Computed values

Crystal; Space group; Method; Remark; Result
Sb10Se3; R-3m; r2SCAN+D4; -; "elongation of the equilibrium shape 1; flatness of the equilibrium shape 2.18; share of the equilibrium shape on its main form of face 51 %; mean surface energy of the equilibrium shape 0.31 J/m²; formation energy of a 5 nm particle -0.002 eV per atom"
Rh2InSi; Pmmn; r2SCAN+rVV10; -; "elongation of the equilibrium shape 1.15; flatness of the equilibrium shape 1.074; share of the equilibrium shape on its main form of face 24 %; mean surface energy of the equilibrium shape 1.75 J/m²; formation energy of a 5 nm particle -0.451 eV per atom; sphericity of the equilibrium shape 0.95"
Ca3Ru4Ge4; I-43m; r²SCAN; -; "elongation of the equilibrium shape 1; flatness of the equilibrium shape 1; mean surface energy of the equilibrium shape 1.41 J/m²; formation energy of a 5 nm particle -0.345 eV per atom; sphericity of the equilibrium shape 0.98; share of the equilibrium shape on {100} 0.0 %"
Hf2PbC MAX phase; -; r²SCAN; -; "elongation of the equilibrium shape 1; flatness of the equilibrium shape 1.012; share of the equilibrium shape on its main form of face 39 %; mean surface energy of the equilibrium shape 1.60 J/m²; formation energy of a 5 nm particle -0.496 eV per atom; sphericity of the equilibrium shape 0.94"
Hf2(CN2)N2; P-3m1; r²SCAN; -; "elongation of the equilibrium shape 1.36; flatness of the equilibrium shape 1; share of the equilibrium shape on its main form of face 84 %; mean surface energy of the equilibrium shape 1.11 J/m²; formation energy of a 5 nm particle -1.172 eV per atom; sphericity of the equilibrium shape 0.84"
HfSiS; P4/nmm; r²SCAN; -; "elongation of the equilibrium shape 1; flatness of the equilibrium shape 3.61; share of the equilibrium shape on its main form of face 63 %; mean surface energy of the equilibrium shape 0.77 J/m²; formation energy of a 5 nm particle -1.128 eV per atom; sphericity of the equilibrium shape 0.71"
NaNi3H6; C2/m; r²SCAN; -; "elongation of the equilibrium shape 1.01; flatness of the equilibrium shape 1.34; share of the equilibrium shape on its main form of face 30 %; mean surface energy of the equilibrium shape 0.60 J/m²; formation energy of a 5 nm particle -0.080 eV per atom; sphericity of the equilibrium shape 0.91"
Sc3Ti5N8; R-3m; r²SCAN; -; "elongation of the equilibrium shape 1; flatness of the equilibrium shape 1; share of the equilibrium shape on its main form of face 100 %; mean surface energy of the equilibrium shape 1.42 J/m²; formation energy of a 5 nm particle -1.894 eV per atom; sphericity of the equilibrium shape 0.81"
MgGa2GeN4; I-42m; r²SCAN; -; "elongation of the equilibrium shape 1.004; flatness of the equilibrium shape 1; share of the equilibrium shape on its main form of face 63 %; mean surface energy of the equilibrium shape 2.02 J/m²; formation energy of a 5 nm particle -0.478 eV per atom; sphericity of the equilibrium shape 0.91"
ScSe2; C2/m; r²SCAN; -; "elongation of the equilibrium shape 1.25; flatness of the equilibrium shape 1.67; share of the equilibrium shape on its main form of face 47 %; mean surface energy of the equilibrium shape 0.337 J/m²; formation energy of a 5 nm particle -1.470 eV per atom; sphericity of the equilibrium shape 0.80"
Cu2CdO4; I41/a; r2SCAN+U; -; "elongation of the equilibrium shape 1.16; flatness of the equilibrium shape 1; share of the equilibrium shape on its main form of face 32 %; mean surface energy of the equilibrium shape 1.38 J/m²; formation energy of a 5 nm particle -0.731 eV per atom"
ZrV2Ga4; I4/mmm; r2SCAN+rVV10; -; "elongation of the equilibrium shape 1; flatness of the equilibrium shape 1.18; share of the equilibrium shape on its main form of face 52 %; mean surface energy of the equilibrium shape 1.948 J/m²; formation energy of a 5 nm particle -0.280 eV per atom; sphericity of the equilibrium shape 0.95"
Ti3MoRh; Cmcm; r²SCAN; -; "elongation of the equilibrium shape 1; flatness of the equilibrium shape 1.19; share of the equilibrium shape on its main form of face 23 %; mean surface energy of the equilibrium shape 2.25 J/m²; formation energy of a 5 nm particle -0.168 eV per atom; sphericity of the equilibrium shape 0.94"
Y3Rh; Pnma; r²SCAN; -; "elongation of the equilibrium shape 1.05; flatness of the equilibrium shape 1.07; share of the equilibrium shape on its main form of face 20 %; mean surface energy of the equilibrium shape 1.11 J/m²; formation energy of a 5 nm particle -0.288 eV per atom; sphericity of the equilibrium shape 0.97"
Ti2InN; P63/mmc; r2SCAN+rVV10; -; "elongation of the equilibrium shape 1.22; flatness of the equilibrium shape 1; share of the equilibrium shape on its main form of face 42 %; mean surface energy of the equilibrium shape 1.913 J/m²; formation energy of a 5 nm particle -1.041 eV per atom; sphericity of the equilibrium shape 0.93"
HfTaN; P4/nmm; r²SCAN; -; "elongation of the equilibrium shape 1; flatness of the equilibrium shape 1.06; share of the equilibrium shape on its main form of face 43 %; mean surface energy of the equilibrium shape 2.115 J/m²; formation energy of a 5 nm particle -0.978 eV per atom; sphericity of the equilibrium shape 0.87"
Hf4SiC2; Cmcm; r²SCAN; -; "elongation of the equilibrium shape 1.09; flatness of the equilibrium shape 1.03; share of the equilibrium shape on its main form of face 52.6 %; mean surface energy of the equilibrium shape 2.09 J/m²; formation energy of a 5 nm particle -0.625 eV per atom; sphericity of the equilibrium shape 0.89"
CoV2Se4; C2/m; r²SCAN; -; "elongation of the equilibrium shape 1.13; flatness of the equilibrium shape 1.33; share of the equilibrium shape on its main form of face 44 %; mean surface energy of the equilibrium shape 0.47 J/m²; formation energy of a 5 nm particle -0.713 eV per atom; sphericity of the equilibrium shape 0.84"
FeRhSb6; C2/m; r²SCAN; -; "elongation of the equilibrium shape 1.01; flatness of the equilibrium shape 1.004; share of the equilibrium shape on its main form of face 14 %; mean surface energy of the equilibrium shape 0.86 J/m²; formation energy of a 5 nm particle -0.028 eV per atom; sphericity of the equilibrium shape 0.95"
Cu3Se2; P-421m; r2SCAN+rVV10; with most of the surface rearranged; "elongation of the equilibrium shape 1; flatness of the equilibrium shape 1.09; share of the equilibrium shape on its main form of face 49 %; mean surface energy of the equilibrium shape 0.628 J/m²; formation energy of a 5 nm particle -0.098 eV per atom; sphericity of the equilibrium shape 0.96"
Y2Zr5Ir3; Cmc21; r²SCAN; -; "elongation of the equilibrium shape 1.01; flatness of the equilibrium shape 1.15; share of the equilibrium shape on its main form of face 21 %; mean surface energy of the equilibrium shape 1.588 J/m²; formation energy of a 5 nm particle -0.416 eV per atom; sphericity of the equilibrium shape 0.95"
BiNi2InO6; R3; r²SCAN; -; "elongation of the equilibrium shape 1; flatness of the equilibrium shape 1.028; share of the equilibrium shape on its main form of face 43 %; mean surface energy of the equilibrium shape 1.08 J/m²; formation energy of a 5 nm particle -1.170 eV per atom; sphericity of the equilibrium shape 0.92"
Sr3Ga2O6; I4/mmm; r²SCAN; -; "elongation of the equilibrium shape 1; flatness of the equilibrium shape 1.159; share of the equilibrium shape on its main form of face 36 %; mean surface energy of the equilibrium shape 0.91 J/m²; formation energy of a 5 nm particle -2.548 eV per atom; sphericity of the equilibrium shape 0.91"
Li5Ga4; P-3m1; r2SCAN+rVV10; -; "elongation of the equilibrium shape 1; flatness of the equilibrium shape 1.28; share of the equilibrium shape on its main form of face 23 %; mean surface energy of the equilibrium shape 0.88 J/m²; formation energy of a 5 nm particle -0.260 eV per atom; sphericity of the equilibrium shape 0.94"
Sc3Sn; P63/mmc; r²SCAN; -; "elongation of the equilibrium shape 1.036; flatness of the equilibrium shape 1; mean surface energy of the equilibrium shape 1.18 J/m²; formation energy of a 5 nm particle -0.297 eV per atom; sphericity of the equilibrium shape 0.95"
Nb4SiC3 MAX phase; -; r²SCAN; -; "elongation of the equilibrium shape 1.16; flatness of the equilibrium shape 1; share of the equilibrium shape on its main form of face 33 %; mean surface energy of the equilibrium shape 2.17 J/m²; formation energy of a 5 nm particle -0.398 eV per atom; sphericity of the equilibrium shape 0.95"
TiCd; P4/nmm; r²SCAN; -; "elongation of the equilibrium shape 1; flatness of the equilibrium shape 1.32; share of the equilibrium shape on its main form of face 30 %; mean surface energy of the equilibrium shape 1.27 J/m²; formation energy of a 5 nm particle 0.117 eV per atom; sphericity of the equilibrium shape 0.94"
HfSnO4; Cmmm; r²SCAN; -; "elongation of the equilibrium shape 1.193; flatness of the equilibrium shape 1.14; share of the equilibrium shape on its main form of face 37 %; mean surface energy of the equilibrium shape 1.50 J/m²; formation energy of a 5 nm particle -2.674 eV per atom; sphericity of the equilibrium shape 0.93"
Mn2Pd6Cu; P42/mnm; r²SCAN; -; "elongation of the equilibrium shape 1.02; flatness of the equilibrium shape 1; mean surface energy of the equilibrium shape 1.59 J/m²; formation energy of a 5 nm particle -0.155 eV per atom; sphericity of the equilibrium shape 0.93"
Sc9Mg3O2; P-3m1; r²SCAN; -; "elongation of the equilibrium shape 1; flatness of the equilibrium shape 1.05; share of the equilibrium shape on its main form of face 37 %; mean surface energy of the equilibrium shape 1.171 J/m²; formation energy of a 5 nm particle -0.729 eV per atom; sphericity of the equilibrium shape 0.93"
Heusler Cu2TiAl; -; r²SCAN; -; "elongation of the equilibrium shape 1; flatness of the equilibrium shape 1; share of the equilibrium shape on its main form of face 43 %; mean surface energy of the equilibrium shape 2.018 J/m²; formation energy of a 5 nm particle -0.130 eV per atom; sphericity of the equilibrium shape 0.98"
ScWOs; Imma; r2SCAN+rVV10; -; "elongation of the equilibrium shape 1.04; flatness of the equilibrium shape 1.01; share of the equilibrium shape on its main form of face 24 %; mean surface energy of the equilibrium shape 2.979 J/m²; formation energy of a 5 nm particle 0.153 eV per atom; sphericity of the equilibrium shape 0.97"